{"formula": "*NHN → *NH + *N over Ir(111)", "xc": "r²SCAN+rVV10//rev-vdW-DF2", "remark": "not checked against measurements", "reaction energy (each species adsorbed separately) [eV]": -1.40}